DFT results

LaPtPdAl₂ (100) surface in P4/nmm, 4.4 Å film / r²SCAN+SOC / specific surface energy: 1.3 J m⁻²
ZnAs₂ (001) surface in P4₃2₁2, 4.8 Å film / PET-OMAD-S (machine-learned potential) / specific surface energy: 0.4 J m⁻²
Pd₅Sn (100) surface in Cmmm, 8.0 Å film / HSE06 (remark: doubtful: it includes the strain energy of another functional's geometry) / specific surface energy: 1.4 J m⁻²
RuPt₂Au (11-20) surface in R-3m, 5.5 Å film / SOGGA (remark: doubtful: it includes the strain energy of another functional's geometry) / specific surface energy: 2.4 J m⁻²
NaAg₄Cl₅ (100) surface in I4/mmm, 3.9 Å film / vdW-DF-cx (remark: doubtful: it includes the strain energy of another functional's geometry) / specific surface energy: 0.5 J m⁻²
TaPd (100) surface in P4/nmm, 4.9 Å film / CHGNet 0.3.0 (machine-learned potential) / specific surface energy: 1.8 J m⁻²
Ti₄MoC₄ (001) surface in I4/m, 4.3 Å film / r²SCAN / specific surface energy: 1.8 J m⁻²
TiIrGe (010) surface in Pnma, 7.9 Å film / PET-MAD-S 1.6 (machine-learned potential) / specific surface energy: 2.1 J m⁻²
ScTiN (100) surface in Pnma, 8.0 Å film / PET-OMAD-S (machine-learned potential) (remark: doubtful: the cells may differ in a second way, such as a distortion that only some of them made, so their differences needn't come from the stated change) / specific surface energy: 1.7 J m⁻²
Ti₅MnRh₄ (110) surface in P4/mmm, 6.3 Å film / PET-OMat-S (machine-learned potential) / specific surface energy: 2.0 J m⁻²
WRuNi₂ (100) surface in I4/mmm, 3.6 Å film / MACE-MPA-0 (machine-learned potential) / specific surface energy: 2.3 J m⁻²
Sr₂AuN (11-20) surface in R-3m, 3.8 Å film / vdW-DF2 (remark: doubtful: it includes the strain energy of another functional's geometry) / specific surface energy: 0.5 J m⁻²